First-principles data

crystal; system; functional; remark; transition-state energy relative to the gas-phase reactant [eV]; ΔEa,app (covered − clean), with gas-phase reference states [eV]
reaction IrCl(CO)3* → IrCl(CO)2* + CO* on Si-terminated IrSi(011) (axes b < a < c) precovered with 7.6 Cl per nm²; cell cross-section 1.57 nm^2; RPBE//rev-vdW-DF2; the layer rearranges into a higher form than its reference, and a lower one may exist; 2.52; 4.08